When PdTeO$_{4}$ in C2/c, monoclinic is calculated with PBEsol (remark: doubtful), the ε$_{s}$ is 12.
We ran WC on L12 VPd$_{3}$ (remark: not the ground state; doubtful) and found that its net magnetic moment μ is 0.3 μB per atom.
We ran PBEsol on La$_{2}$CuSiAl$_{6}$ in P4mm, tetragonal and found that its electron-phonon resistivity at 300 K is 37 μΩ-cm.
We ran rMS-RPBEl on lanthanum zirconium arsenide (LaZrAs$_{2}$) in R$\bar{3}$m, rhombohedral and found that its ΔE$_{f}$ is -1.4 eV atom⁻¹.
When Na2CdSnTe4 in I-4 is calculated with PBEsol, the average electron effective mass is 0.21 m0.
When CdBe$_{4}$SSe$_{4}$ in I$\bar{4}$m2, tetragonal is calculated with PBEsol (remark: without LO-TO splitting), the highest optical phonon frequency at Γ is 586 cm⁻¹.
When TiAl (phase not stated) is measured, the band gap is 0 eV (metallic, no gap). When TiAl (titanium aluminide) in P4/mmm, tetragonal is calculated with rev-vdW-DF2, the calculated energy band gap is 0.0 eV.
When Hf2CrIn in P4/mmm is calculated with r2SCAN+rVV10, the ΔE$_{f}$ is -0.1 eV atom⁻¹.
We ran PBEsol on CdHg2Zn3Se6 in P3m1 (remark: without LO-TO splitting) and found that its highest optical phonon frequency at Γ is 229 cm⁻¹.
When TiMo3S6Te2 in P3m1 (on the lattice of ZrMo3S6Te2) is calculated with rVV10, the average nearest-neighbor distance is 2.518 Å and the mean distance d$_{avg}$ of the 6 nearest atoms from the Ti site is 2.476 Å.
When NaCl-type tin selenide ([111] axis strained uniaxially by -4.5%) is calculated with optPBE-vdW (remark: without LO-TO splitting), the highest optical phonon frequency at Γ is 44 cm⁻¹.
When Al$_{2}$In$_{2}$PAs$_{3}$ in C2/m, monoclinic (ε$_{biax}$ = +3.6% in the (001) plane) is calculated with SOGGA, the density of states within about 0.2 eV of the Fermi energy is 0.397 states/eV per atom, the energy relative to the unstrained structure is 21.33 meV per atom and the average in-plane stress (tensile positive) is 4.730 GPa.
When Co4N in Pm-3m (+2% uniaxial strain along [111], other dimensions held) is calculated with PET-OMat-S (machine-learned potential), the energy relative to the unstrained structure is 3.983 meV per atom and the uniaxial normal stress (compression negative) is 6.114 GPa.
We ran r2SCAN on Sc$_{2}$SbSe in P4/mmm, tetragonal and found that its volumetric mass density is 5.208 g/cc, its average nearest-neighbor distance is 2.851 Å, its lattice parameter a is 4.031 Å, its cell length c is 5.702 Å and its mean distance d$_{avg}$ of the 6 nearest atoms from the Sb site is 2.851 Å.
When KCaI3 in R-3 is calculated with HSE06, the maximum zone-centre phonon frequency ω$_{max}$ of the modelled cell is 187.6 cm⁻¹.
When Nb3MoCN2 in Immm, No. 71 is calculated with vdW-DF2, the ΔE$_{f}$ is -0.7 eV atom⁻¹.